DFT results

Task: estimate the DFT-r2SCAN result for P on Se's site next to interstitial H in 2H-WSe2 (space group P63/mmc) (2H polytype, at the measured lattice, charge 0) (remark: such values missed their lab check, which had only other elements).
Answer: initial-state EB(defective) − EB(pristine) for W 4f, averaged over 3 atoms 2.9 Å from the defect center -0.17 eV, initial-state EB(defective) − EB(pristine) for Se 3d, averaged over 9 atoms 3.3 Å from the defect center 0.01 eV, Se 3d XPS binding energy shift from the pristine host (initial-state approximation, one atom 3.8 Å away from the defect center) 0.01 eV, W 4f XPS binding energy shift from the pristine host (initial-state approximation, one atom 4.4 Å away from the defect center) 0.02 eV and initial-state EB(defective) − EB(pristine) for Se 3d, averaged over 5 atoms 5.0 Å from the defect center -0.04 eV

Q: What does DFT-r2SCAN give for C on S's site in 2H-WS2 (space group P63/mmc) (2H polytype, at the measured lattice, charge -2) (remark: such values missed their lab check, which had only other elements)?
A: The initial-state EB(defective) − EB(pristine) for W 4f, averaged over 3 atoms 2.0 Å from the defect center is -1.21 eV, the S 2p XPS binding energy shift from the pristine host (initial-state approximation, one atom 2.8 Å away from the defect center) is -1.17 eV, the initial-state EB(defective) − EB(pristine) for S 2p, averaged over 4 atoms 3.1 Å from the defect center is -0.94 eV, the initial-state EB(defective) − EB(pristine) for S 2p, averaged over 2 atoms 3.2 Å from the defect center is -0.94 eV, the initial-state EB(defective) − EB(pristine) for W 4f, averaged over 3 atoms 3.8 Å from the defect center is -0.80 eV and the initial-state EB(defective) − EB(pristine) for S 2p, averaged over 2 atoms 3.9 Å from the defect center is -0.39 eV.